Calculated properties

DFT (PBEsol) gives VH4O2Cl2 (C2/m) (remark: not the ground state) a heat of formation of -1.14 eV per atom.
r2SCAN meta-GGA predicts that MgMnIn4S8 (No. 160) (remark: doubtful: it includes the strain energy of another functional's geometry) has a heat of formation of -0.95 eV per atom.